DFT (PBEsol) gives NiFe2As [No. 139] a stiffness matrix element C12 of 186.1 GPa, a stiffness matrix element C13 of 95.03 GPa, a stiffness matrix element C33 of 215.9 GPa, a stiffness matrix element C44 of 61.61 GPa, a maximum atom-resolved spin moment of 2.370 μ_B and a ν_VRH of 0.355.
DFT-LDA gives PtIrSr2Si2 [No. 115] a computed energy band gap of 0.0 eV.